First-principles data

r2SCAN meta-GGA gives a F_O-C_O pair in baddeleyite-type hafnia (charge +2, at a 3-fold site of O, C1 symmetry, atom: the defect's F, with 3 Hf and 4 O as neighbours) a maximum eigenvalue of the atom's 3×3 on-site Hessian block (all other atoms frozen) of 13.9 eV/Å², an intermediate principal value of the onsite force-constant tensor Φii (all other atoms clamped) of 9.39 eV/Å² and a self-force constant along the softest principal axis with the rest of the lattice frozen of 3.82 eV/Å².

r2SCAN meta-GGA predicts that a Ga_Si-F_C pair in 4H-silicon carbide (4H polytype, charge +2, C1 symmetry, atom: the defect's F, with 2 Si as neighbours) has a maximum eigenvalue of the atom's 3×3 on-site Hessian block (all other atoms frozen) of 6.13 eV/Å², an intermediate principal value of the onsite force-constant tensor Φii (all other atoms clamped) of 5.07 eV/Å² and a self-force constant along the softest principal axis with the rest of the lattice frozen of 2.72 eV/Å².

r2SCAN meta-GGA gives an O_i center in low quartz (silica) (charge +1, C1 symmetry, atom: the defect's O, with 1 O and 1 Si as neighbours) a maximum eigenvalue of the atom's 3×3 on-site Hessian block (all other atoms frozen) of 46.0 eV/Å², an intermediate principal value of the onsite force-constant tensor Φii (all other atoms clamped) of 17.0 eV/Å² and a self-force constant along the softest principal axis with the rest of the lattice frozen of 2.64 eV/Å².

r2SCAN meta-GGA gives an O_i-Al_Si pair in silicon-I (charge +1, C2v symmetry, atom: the defect's O, with 1 Al and 2 Si as neighbours) a maximum eigenvalue of the atom's 3×3 on-site Hessian block (all other atoms frozen) of 18.3 eV/Å², an intermediate principal value of the onsite force-constant tensor Φii (all other atoms clamped) of 13.2 eV/Å² and a self-force constant along the softest principal axis with the rest of the lattice frozen of 3.65 eV/Å².

r2SCAN meta-GGA gives B on Si's site next to C on Si's site in β-Si3N4 in P63/m (charge +1, Cs symmetry, atom: the defect's C, with 3 N as neighbours) (remark: further local modes may be missing) a maximum eigenvalue of the atom's 3×3 on-site Hessian block (all other atoms frozen) of 52.7 eV/Å², an intermediate principal value of the onsite force-constant tensor Φii (all other atoms clamped) of 47.5 eV/Å² and a self-force constant along the softest principal axis with the rest of the lattice frozen of 20.2 eV/Å².

r2SCAN meta-GGA predicts that a C_O-C_Al pair in α-aluminum oxide in R-3c (charge +3, C1 symmetry, atom: the defect's C with the longer distance to its nearest O, with 2 O, 1 C and 1 Al as neighbours) (remark: the structure may be metastable in r2SCAN) has a maximum eigenvalue of the atom's 3×3 on-site Hessian block (all other atoms frozen) of 42.9 eV/Å², an intermediate principal value of the onsite force-constant tensor Φii (all other atoms clamped) of 29.6 eV/Å² and a self-force constant along the softest principal axis with the rest of the lattice frozen of 20.4 eV/Å².